- rhombohedral Bi3ScS6 (space group #148): r²SCAN+rVV10 dν/dP of the highest-wavenumber mode 3.4 cm-1/GPa, mode Grüneisen parameter of the highest-frequency phonon 0.57, minimum phonon Gruneisen parameter with a low-frequency cutoff of 50 cm-1 0.3, B_0 55 GPa
- cubic ordered CdTe0.25Se0.75 (space group #215): r²SCAN+rVV10 dν/dP of the highest-wavenumber mode 7.0 cm-1/GPa, mode Grüneisen parameter of the highest-frequency phonon 1.98, minimum phonon Gruneisen parameter with a low-frequency cutoff of 50 cm-1 1.0, B_0 51 GPa
- cubic Fe15Co (space group #221): DFT (r2SCAN) dν/dP of the highest-wavenumber mode 3.3 cm-1/GPa, mode Grüneisen parameter of the highest-frequency phonon 2.19, minimum phonon Gruneisen parameter with a low-frequency cutoff of 50 cm-1 1.2, B_0 203 GPa
- hexagonal BaRh3Ge2 (space group #191): DFT (r2SCAN) dν/dP of the highest-wavenumber mode 4.7 cm-1/GPa, mode Grüneisen parameter of the highest-frequency phonon 2.54, minimum phonon Gruneisen parameter with a low-frequency cutoff of 50 cm-1 0.0, B_0 133 GPa